Computed values

Formula & System & Method & Remark & Log10 of the rate constant of crossing the barrier in s⁻¹ (400 °C) & Log10 of the rate constant of crossing the barrier in s⁻¹ (600 °C) & Log10 of the rate constant of crossing the barrier in s⁻¹ (800 °C) & Log10 of the rate constant of crossing the barrier in s⁻¹ (1000 °C) \\
\hline
otherwise H-covered Si(110) & reaction Cl* + H* → HCl(g) (recombinative desorption) at two bonded surface atoms (Ge-Cl and Ge-H), 1.25 nm² cell & transition-state theory on r²SCAN+rVV10 & this method missed its lab check on barriers; the products lie above the transition state & -1.5 & 1.9 & 4.1 & 5.6 \\